{"formula": "ZrTiSi2", "sg": "Pmc2_1", "case": "substitutional Nb on the Zr site (site 2 of 2), 25% Nb doping", "xc": "SCAN", "density of states within about 0.4 eV of the Fermi level [states/eV per atom]": 0.365}
{"formula": "MgZnSSe", "sg": "R3m", "case": "(11-20) slab, 8.1-Å-thick slab", "xc": "HSE06@PBE", "calculated band gap [eV]": 3.53}